DFT results

t-HfO₂ (101) slab in vacuum (P42/nmc, 6 cation layers), hkl for a 3.6 × 3.6 × 5.2 Å cell, bare, 1 × (Hf → Be) and 1 V_O per 45 Å² cell, dopants mid-slab by one-shot HSE06 on r²SCAN+rVV10 orbitals and geometries (remark: not checked against measurements; the doped film is only metastable) → solution energy (taking up wurtzite BeO and giving off monoclinic HfO2) 2.906 eV per Be